First-principles data

According to optB86b-vdW, Hg2PdI6 (space group P-1) has a net magnetization of 0.0 μ_B/atom.
At the r2SCANh level, LiInW₂O₈ (space group #3) shows a net magnetization of 0.0 μ_B/atom.
According to HSEsol, TlGaF4 (space group P4/mbm) has a formation enthalpy of -2.5 eV/atom.
At the r2SCAN+U level, Rb₂KFeF₅ (space group #129) shows a net magnetization of 0.0 μ_B/atom.
According to DFT (PBE), Er₇Au₂Te₂ (space group #44) (remark: 4f moments left out) has a net magnetization of 0.0 μ_B/atom.
At the HSE06 hybrid DFT level, Rb2PtI4 (space group P4/mmm) shows a calculated electronic band gap of 2.3 eV.
According to DFT (PBE), Zr₃Si₂ (space group #127) has a V/N of 19 Å3/atom.
According to r2SCAN meta-GGA, Ba₂PBr (space group #166) has an electronic part of the relative permittivity at the r²SCAN level of 5.14.
According to DFT (PBEsol), CrBe₄Al (space group #156) has a density of 3.39 g cm⁻³ and a N(EF) of 0.36 per eV per atom.
According to r2SCAN meta-GGA, Mn₂Ni₄GaGe (space group #12) has a net magnetization of 1.2 μ_B/atom.
At the r2SCAN meta-GGA level, Si₂AsPH₂ (space group #4) shows a density of 2.73 g cm⁻³, an energy above the convex hull of competing phases of 57 meV per atom and an E_coh of 3.42 eV/atom.
According to DD-RSH-CAM with spin-orbit coupling, PbCO₃ (space group #198) has a calculated electronic band gap of 6.8 eV. In the lab, PbCO3 (Pnma) shows a band gap of 4.4 eV.
According to r2SCAN+rVV10, Cs₂TeSe (space group #44) has a net magnetization of 0.0 μ_B/atom.
According to r2SCAN meta-GGA, Fe2NiBe4Si2 (space group Fddd) has a net magnetization of 0.0 μ_B/atom.
According to r2SCAN meta-GGA, PdP₂ (space group #62) has a net magnetization of 0.0 μ_B/atom.
According to r2SCAN meta-GGA, V₂OsN (space group #187) has a net magnetization of 0.0 μ_B/atom.
According to r2SCAN+U, KNiO₂ (space group #33) has a formation enthalpy of -1.2 eV/atom.
According to r2SCAN fit to orders, Na₃NiO₃ (space group #36) (transition: Néel) has a Curie-Weiss temperature from energy mapping of -442 K, a width of the magnon spectrum from mapping the energies of magnetic orders onto a spin model of 85 meV and a spin-wave velocity (total-energy mapping) of 36.6 km s⁻¹.
According to DFT (PBE), Ca₂BeP₂ (space group #72) has a formation enthalpy of -1.0 eV/atom.
At the DFT (PBEsol) level, KCoO₂ (space group #122) shows a maximum on-site magnetic moment of 1.89 Bohr magnetons, a saturation magnetization of 0.00 T, a Fermi-level spin polarization magnitude of 0.0 % and an energy of the lowest non-ferromagnetic order relative to the ferromagnetic state of -204 meV per magnetic atom.
According to r2SCAN+U, Co₂O(PO₄) (space group #2) has a maximum on-site magnetic moment of 2.49 Bohr magnetons, a saturation magnetization of 0.00 T and an energy of the lowest non-ferromagnetic order relative to the ferromagnetic state of -2 meV per magnetic atom.
According to HSE06+D3, AlOCl (space group #29) has a calculated Eg (direct) of 5.69 eV, a density of 2.38 g cm⁻³ and an energy above the convex hull of competing phases of 63 meV per atom. When AlOCl (Pmmn) is measured, the density is 2.6 g/cm³ (powder, X-ray density, X-ray diffraction).
According to r2SCAN meta-GGA, CrAu₂ (space group #12) has a formation enthalpy of -0.1 eV/atom.
According to r2SCAN+U, AlCrO₂ (space group #166) has a shear modulus of elasticity of 98 GPa and a Young's modulus of elasticity of 249 GPa.